Calculated properties

Within r2SCAN molecular dynamics, the recoil ejection of WO from the surface of clean W(110) surface after addition of 1.2 O/nm² (kick along the outward normal to the group WO as a whole with ligands that it shared with its neighbours, which has 10 W-W and 2 O-W bonds to the surface and whose W lies 1.16 Å below the highest atom, 0.85 nm² cell at 0 K) (remark: not checked against measurements) is found to have an estimated residual outward kinetic energy of W after escape, for a recoil energy of 11.56 eV of 0.05 eV, an estimated residual outward kinetic energy of W after escape, for a recoil energy of 12.14 eV of 0.42 eV, an estimated residual outward kinetic energy of W after escape, for a recoil energy of 12.81 eV of 0.47 eV and an estimated residual outward kinetic energy of W after escape, for a recoil energy of 18.07 eV of 5.57 eV.